Calculations on gaseous GeCl(NMe2) (name: chloro(dimethylamido)germanium) with G0W0@ωB97X-D3(BJ)//ωB97X-D3(BJ) (remark: not checked against measurements) yield a vertical ionization energy from occupied level 11 (counted from the HOMO, degenerate levels as one) of 20.9 eV, a vertical ionization energy from occupied level 12 (counted from the HOMO, degenerate levels as one) of 23.3 eV, a vertical ionization energy from occupied level 13 (counted from the HOMO, degenerate levels as one) of 24.2 eV and a vertical ionization energy from occupied level 14 (counted from the HOMO, degenerate levels as one) of 28.0 eV.